Calculated properties

## monoclinic hafnium oxide in P21/c, Sc_Hf, charge +1, spin 1, about C1 symmetry, nucleus: O with 2 Hf at 2.16 to 2.27 Å and 1 Sc at 2.19 Å, 2.72 Å from the atom with the most spin
HSE06 results
remark: a lower, rearranged state exists
isotropic part of the ¹⁷O hyperfine tensor: -26.0 MHz
anisotropic part b of the ¹⁷O hyperfine interaction (A∥ = a_iso + 2b): -57.5 MHz
oxygen-17 quadrupole coupling constant (QCC): -13.4 MHz
η: 0.11
Voronoi spin population of the atom: 0.806 electrons
PAW-sphere s spin population of the atom: 0.012 electrons

## α-alumina, V_O–Ca_Al center, charge +2, spin 1/2, about C1 symmetry, nucleus: O with 4 Al at 1.87 to 2.01 Å, 2.52 Å from the atom with the most spin
HSE06 results
isotropic part of the ¹⁷O hyperfine tensor: -14.2 MHz
anisotropic part b of the ¹⁷O hyperfine interaction (A∥ = a_iso + 2b): -18.0 MHz
oxygen-17 quadrupole coupling constant (QCC): -1.07 MHz
η: 0.81
Voronoi spin population of the atom: 0.101 electrons
PAW-sphere s spin population of the atom: 0.003 electrons

## monoclinic ZrO2 in P21/c, Nb on Zr's site, charge -1, spin 1, about C1 symmetry, nucleus: O with 3 Zr at 2.13 to 2.24 Å and 1 Nb at 2.21 Å, 2.21 Å from the atom with the most spin
r2SCAN on HSE06 geometries results
remark: in a test radical the isotropic part was over 25% off the all-electron value
isotropic part of the ¹⁷O hyperfine tensor: -2.01 MHz
anisotropic part b of the ¹⁷O hyperfine interaction (A∥ = a_iso + 2b): -2.24 MHz